Calculated properties

[DD-RSH-CAM] C14H20CuF12N2O2 (P2/c), at 1.5 GPa: total magnetic moment per atom = 0.02 μB/atom
[DFT-r2SCAN] lithium barium orthosilicate (I-42m), -1% biaxial strain in the (100) plane: unit-cell edge length c = 6.958 Å, D_calc = 4.144 g/cm^3, mean nearest-neighbour distance = 1.872 Å, d_min(Li–first shell) = 2.069 Å, first-shell Li bond distance (max.) = 2.118 Å, out-of-plane strain ε_⊥ for the (100) orientation = 0.929 %
[DFT-HSE06] TiVCr2N4 (Pmmm), at 4 GPa (remark: doubtful): largest local spin magnetic moment μ_spin = 2.713 Bohr magnetons
[DFT-HSE06] Zr2CoPtCu2Sn2 (P-4m2): stiffness matrix element C33 = 189.2 GPa, stiffness matrix element C44 = 71.00 GPa, Poisson's ratio (Hill) = 0.366, longitudinal wave velocity of the polycrystalline aggregate = 4.630 km/s, transverse sound velocity v_t of the polycrystalline aggregate = 2.129 km/s, θ_D^el = 280.9 K
[TM] TiAuAg (I4mm): formation energy per atom = -0.20 eV per atom
[TPSS] LaTa2Ge2 (I4/mmm), +1.5% biaxial strain in the (100) plane: electronic density of states near the Fermi level (within about 0.2 eV) = 0.343 states/eV per atom
[DFT-r2SCAN] Ba6Zn2AgIn3 (Immm): D_calc = 5.312 g/cm^3, mean nearest-neighbour distance = 3.605 Å, average distance from the Ag site to its 8 nearest neighbors = 3.613 Å
[r²SCAN+D4] In2AlGaSe6 (R3m), +1.5% uniaxial strain along [11-20]: conduction-band effective mass = 0.16 m_e